DFT results

At the a fit to the RPA's screening (on r2SCAN's bands) level, tetragonal CaBaH$_4$ (#129) shows an inverse screening length μ of 1.21 Å⁻¹.

At the r2SCAN level, Zn3Sn5Ge2P6 (I-43m) shows a ΔE$_f$ of -0.18 eV atom⁻¹.

According to HSE06, Zn3BeTe4 (R3m) has a calculated E$_g$^dir of 2.66 eV.

According to r2SCAN, Ru4AlGe3 (Pmmm) has a ΔE$_f$ of -0.38 eV atom⁻¹.

At the r2SCAN+rVV10 level, PdW4Mo3S14 (R3) shows a net spin moment of 0.00 Bohr magnetons per atom.

According to r2SCAN+U, LaBi8Fe7(BO3)16 (P-1) has a bulk elastic modulus of 132 GPa.

At the r2SCAN level, tetragonal MoTa$_2$Si (#86) shows a volume per atom of 16.3 A^3/atom.

According to PBEsol, Fe6Co3Sn7Ge2 (P6/mmm) has a ΔE$_f$ of -0.10 eV atom⁻¹.

At the r2SCAN level, tetragonal Zr$_4$Sc$_{11}$SrN$_{16}$ (#139) shows a net spin moment of 0.00 Bohr magnetons per atom.

At the G₀W₀@r2SCAN level, monoclinic Ti$_5$Hg$_3$Br$_{10}$ (#8) (start: r²SCAN) shows a lowest direct QP gap from one-shot GW starting from r2SCAN of 1.04 eV and a minimum direct gap minus fundamental gap from G0W0 on top of r2SCAN of 0.03 eV.

According to r2SCAN, orthorhombic GaZr$_3$O (#63) has a surface energy γ of the lowest-energy face in its most stable termination of 1.57 J m-2 and a work function ϕ of the energetically favoured termination of the easiest-to-form crystal face of 3.76 eV.

According to r2SCAN, orthorhombic Cr$_6$FeMn$_5$N$_{12}$ (#65) has a largest local moment of 3.41 Bohr magnetons, a μ_0M_s of 0.00 T, a magnitude of the spin polarisation of the Fermi-level density of states of 0.00 % and a min(E$_{non}$-FM) − E$_{FM}$ of -114 meV per magnetic atom.